DFT results

[DFT-LDA] GaLuO₃ in P6₃/mmc, +0.5% biaxial strain in the (0001) plane (remark: doubtful: it includes the strain energy of another functional's geometry): energy relative to the unstrained cell = 1.386 meV/atom
[r²SCAN+D3(BJ)] w-AlN, -0.5% biaxial strain in the (0001) plane: energy relative to the unstrained cell = 0.955 meV/atom, mean in-plane stress, positive in tension = -2.522 GPa